DFT results

Within r2SCAN meta-GGA, K4Ba3PaO8 (C2/m) is found to have a mh* (17° from a*) of 1.3 mₑ, a b-axis hole effective mass of 4.0 mₑ and a hole effective mass mh* at 17° from [001] of 7.3 mₑ.
La3MnInS7 (P63) was studied in r2SCAN meta-GGA, where its hole eff. mass (ab plane) equals 3.5 mₑ and its c-axis hole mass mh,c equals 3.2 mₑ.
Ca(NH3BH3)2(BH4)2 (Aea2) was studied in r2SCAN+rVV10, where its hole effective mass along [100] equals 2.1 mₑ, its b-axis hole effective mass equals 4.9 mₑ and its c-axis hole mass mh,c equals 6.7 mₑ.
SrHoInBr6 (P-31c) was studied in r2SCAN+rVV10, where its hole eff. mass (ab plane) equals 0.77 mₑ and its c-axis hole mass mh,c equals 0.76 mₑ.
C14H13Cl2NO3 (P-1) was studied in r2SCAN+rVV10, where its hole effective mass at 17° from [1−1−1] equals 9.6 mₑ and its hole effective mass at 5° from [1−11] equals 14 mₑ.
Within r2SCAN meta-GGA, lanthanum fluoride selenide (LaSeF) (P-6m2) is found to have a hole eff. mass (ab plane) of 1.2 mₑ and a c-axis hole mass mh,c of 1.3 mₑ.
BaCaMgSbAs (Cmc21) was studied in r2SCAN+rVV10, where its c-axis hole mass mh,c equals 0.20 mₑ, its b-axis hole effective mass equals 0.73 mₑ and its hole effective mass along [100] equals 1.3 mₑ.
Within r2SCAN+rVV10, C26H31N3O6 (P1) is found to have a hole effective mass at 15° from [110] of 13 mₑ and a hole effective mass at 15° from the c* axis of 15 mₑ.
Within r2SCAN+U+rVV10, TiOBr (Pmmn) is found to have a hole effective mass along [100] of 1.8 mₑ, a b-axis hole effective mass of 5.7 mₑ and a c-axis hole mass mh,c of 11 mₑ.
Rb3TlV2Cl9 (C2/m) was studied in r2SCAN+U+rVV10, where its mh* (8° from a*) equals 45 mₑ.
C18H48GeSi4 (R3) was studied in r2SCAN+rVV10, where its hole eff. mass (ab plane) equals 18 mₑ and its c-axis hole mass mh,c equals 12 mₑ.
Pb2Cu2Br7 (C2/m) was studied in r2SCAN+rVV10, where its valence-band hole effective mass at an angle of 12° to a equals 3.2 mₑ, its b-axis hole effective mass equals 5.8 mₑ and its hole effective mass at 12° from the c* axis equals 8.1 mₑ.
Cs2VCl5F (I4mm) was studied in r2SCAN+U+rVV10, where its hole eff. mass (ab plane) equals 14 mₑ and its c-axis hole mass mh,c equals 11 mₑ.
HgBeS2 (Pna21) was studied in r2SCAN meta-GGA, where its hole effective mass along [100] equals 0.71 mₑ, its b-axis hole effective mass equals 1.2 mₑ and its c-axis hole mass mh,c equals 1.7 mₑ.
K2Y4Sn2S11 (P4/ncc) was studied in r2SCAN+rVV10, where its hole eff. mass (ab plane) equals 3.1 mₑ and its c-axis hole mass mh,c equals 1.1 mₑ.
Within r2SCAN meta-GGA, Ba3HfSn2O9 (P-3m1) is found to have a hole eff. mass (ab plane) of 2.0 mₑ and a c-axis hole mass mh,c of 2.0 mₑ.
Tl2(SeH)Cl (P21/m) was studied in r2SCAN+rVV10, where its b-axis hole effective mass equals 0.33 mₑ, its mh* (6° from a*) equals 0.60 mₑ and its hole effective mass mh* at 6° from [001] equals 1.5 mₑ.
Within r2SCAN meta-GGA, Na2Ta2(P2O7)3 (P63/m) is found to have a hole eff. mass (ab plane) of 4.4 mₑ and a c-axis hole mass mh,c of 31 mₑ.
HgNp2Br8 (C2/m) was studied in r2SCAN+rVV10, where its hole effective mass at 12° from the c* axis equals 0.32 mₑ, its b-axis hole effective mass equals 2.4 mₑ and its valence-band hole effective mass at an angle of 12° to a equals 5.5 mₑ.
Within r2SCAN+rVV10, RbPrS2 (R-3m) is found to have a hole eff. mass (ab plane) of 0.70 mₑ and a c-axis hole mass mh,c of 3.6 mₑ.
KCu3F8 (C2/m) was studied in r2SCAN meta-GGA, where its b-axis hole effective mass equals 4.2 mₑ, its hole effective mass at 21° from [10−1] equals 10 mₑ and its hole effective mass at 11° from [101] equals 29 mₑ.
Within r2SCAN+U, Ba2FeScO5 (P21/m) is found to have a valence-band hole effective mass at an angle of 2° to a of 2.6 mₑ, a b-axis hole effective mass of 3.8 mₑ and a hole effective mass at 2° from the c* axis of 5.4 mₑ.
Within r2SCAN+rVV10, BaLaAuTe3 (Pnma) is found to have a b-axis hole effective mass of 0.24 mₑ, a c-axis hole mass mh,c of 0.92 mₑ and a hole effective mass along [100] of 0.96 mₑ.
Sr2Ac3PaN6 (C2/m) was studied in r2SCAN meta-GGA, where its effective mass of holes in the [101] direction equals 0.80 mₑ, its b-axis hole effective mass equals 1.1 mₑ and its effective mass of holes in the [10−1] direction equals 2.2 mₑ.
TlYHgS3 (Cmcm) was studied in r2SCAN+rVV10, where its hole effective mass along [100] equals 1.2 mₑ, its b-axis hole effective mass equals 1.2 mₑ and its c-axis hole mass mh,c equals 1.6 mₑ.
Within r2SCAN meta-GGA, Na3MoN3 (Cc) is found to have a hole effective mass at 8° from the c* axis of 2.7 mₑ, a valence-band hole effective mass at an angle of 8° to a of 8.7 mₑ and a b-axis hole effective mass of 11 mₑ.
C24H28F10N2O6 (P-1) was studied in r2SCAN+rVV10, where its c-axis hole mass mh,c equals 6.8 mₑ.
Within r2SCAN+rVV10, Cs2SrZn2Se4 (C2/m) is found to have a b-axis hole effective mass of 0.38 mₑ and a hole effective mass at 26° from [101] of 8.9 mₑ.
Li2Ag2MgCl6 (C2/m) was studied in r2SCAN meta-GGA, where its hole effective mass mh* at 12° from [001] equals 1.3 mₑ, its b-axis hole effective mass equals 4.5 mₑ and its mh* (12° from a*) equals 5.2 mₑ.
TlAtBr2 (R-3m) was studied in r2SCAN+rVV10, where its hole eff. mass (ab plane) equals 1.8 mₑ and its c-axis hole mass mh,c equals 13 mₑ.
Within r2SCAN+rVV10, Y2Te5O13 (P-1) is found to have a hole effective mass at 9° from [101] of 1.3 mₑ, a hole effective mass at 9° from the normal to the ac plane of 4.5 mₑ and a hole effective mass at 22° from [10−1] of 5.8 mₑ.
strontium oxide (SrO) (P63/mmc) was studied in r2SCAN meta-GGA, where its hole eff. mass (ab plane) equals 4.0 mₑ and its c-axis hole mass mh,c equals 0.46 mₑ.